Simulation summary

LaPbO2Br [I4mm], +1% biaxial strain in the (001) plane by r2SCANh => calculated energy band gap 3.93 eV
Cs₂TeCl₂Br₄ [I4/mmm], with the lattice vectors of Rb₂TeCl₂Br₄ by r2SCAN => lowest optical phonon frequency at Γ (imaginary shown as negative) 26.54 cm-1
LaRh2Zn3 [P6/mmm] by SevenNet-l3i5 (machine-learned potential) => C44 49.64 GPa, VRH Poisson's ratio 0.435, polycrystalline longitudinal elastic wave velocity vl 4.086 km/s, polycrystalline transverse sound velocity 1.388 km/s, Debye temperature ΘD from the average sound velocity 179.0 K
rock salt scandium monoselenide [Fm3̄m] by PBEsol (remark: without LO-TO splitting) => highest-frequency Γ mode without LO–TO splitting 246 cm-1
Ca₂SnGeTe₄ [P2/m] by HSE06 (remark: without LO-TO splitting) => highest-frequency Γ mode without LO–TO splitting 193 cm-1
TiSn₃C₄ [P3m1] by PET-MAD-S 1.6 (machine-learned potential) => C44 60.02 GPa, VRH Poisson's ratio 0.281, polycrystalline longitudinal elastic wave velocity vl 6.327 km/s, polycrystalline transverse sound velocity 3.492 km/s, Debye temperature ΘD from the average sound velocity 466.2 K
BeHg₂O₃ [Imm2] by PBEsol+D3(BJ) => volume per atom 12.6 Å^3/atom
SrCaSc₂P₂O₂ [Pm] by rVV10 => volume per atom 22.9 Å^3/atom
Sr₂CuSi [R3m] by PBEsol => bulk modulus 24 GPa
L21 Co₂MnGa, uniaxial [111] strain of +3% by WC => DOS near EF (about ±0.2 eV) 0.605 states/eV per atom, ⟨vF⟩ 1.885 10⁵ m/s, spin polarisation in the vicinity of the Fermi level 69.90 %, largest local spin magnetic moment μ_spin 2.670 Bohr magnetons [experiment: unstrained Co2MnGa (L21, Fm-3m): ordered moment 3 μB (for Mn)]
Cd₂ScIn₃O₈ [R3̄m] by PBEsol => bulk modulus 143 GPa
Zr₂AlC [R3m], with the lattice vectors of Ti₂AlC by WC => DOS near EF (about ±0.2 eV) 0.681 states/eV per atom, ⟨vF⟩ 3.139 10⁵ m/s